DFT results

Calculations on a sheet of ReTe<sub>2</sub> (space group P-1) (1 layer thick) with r²SCAN+rVV10+SOC yield an electron affinity of 3.74 eV.

With HSE06 hybrid DFT, we obtain for Cu<sub>2</sub>HgGeS<sub>3</sub>Te(010) (space group Cm) (11.9 Å thick layer) an electron affinity of 4.48 eV.

With DFT-LDA, we obtain for a sheet of HfPt<sub>2</sub>S<sub>6</sub> (space group R-3) (2-layer stack) an electron affinity of 4.95 eV.

Calculations on MgAg<sub>2</sub>SiSSe<sub>3</sub>(010) (space group Cm) (8.1 Å thick layer) with r2SCAN meta-GGA yield an electron affinity of 3.99 eV.

Calculations on the (010) surface of LaSeO3F (space group P21/m) (14.7 Å film) with HSE06 hybrid DFT (remark: doubtful: the cells may differ in a second way, such as a distortion that only some of them made, so their differences needn't come from the stated change) yield an electron affinity of 1.73 eV.

With sX-LDA, we obtain for the (001) surface of Al2O3 (space group C2/c) (11.6 Å film) an electron affinity of 2.40 eV. Measurements on Al2O3 (phase not stated) find an electron affinity of 1.35 eV.

Calculations on a sheet of In<sub>6</sub>TeS<sub>2</sub>Se<sub>3</sub> with mBEEF (remark: doubtful) yield an electron affinity of 4.34 eV.

With SCAN+rVV10, we obtain for a sheet of TlNbOBr<sub>4</sub> (space group C2) (1 layer thick) an electron affinity of 5.47 eV.

Calculations on ordered Sn<sub>0.25</sub>Si<sub>0.75</sub>(010) (space group Imm2) (H-terminated 19.8 Å slab) with r²SCAN+rVV10 yield an electron affinity of 3.96 eV.

Calculations on NiPS(010) (space group P2<sub>1</sub>/c) (10.9 Å thick layer) with HSE12s (remark: doubtful) yield an electron affinity of 5.69 eV.

With HSE06 hybrid DFT, we obtain for MgZn<sub>3</sub>SSe<sub>3</sub>(11-20) (space group P3m1) (9.9 Å thick layer) an electron affinity of 3.29 eV.

With SG4, we obtain for B<sub>3</sub>NPAs(010) (space group Cm) (5.9 Å thick layer) an electron affinity of 4.19 eV.

With r2SCAN meta-GGA, we obtain for the (10-10) surface of Ga6SbAs5 (space group P31m) (6.1 Å film) an electron affinity of 4.46 eV.

Calculations on Se on the Cl site in a sheet of Li<sub>2</sub>HfCl<sub>6</sub> (1 out of 24) with HSE06 hybrid DFT yield an electron affinity of 5.74 eV.

With mTASK, we obtain for Li<sub>2</sub>PtF<sub>6</sub>(100) (space group P4<sub>2</sub>/mnm) (7.0 Å thick layer) an electron affinity of 7.80 eV.

With HSE06 hybrid DFT, we obtain for Au<sub>2</sub>ZnAt<sub>4</sub>(101) (space group I-42m) (17.1 Å thick layer) an electron affinity of 4.01 eV.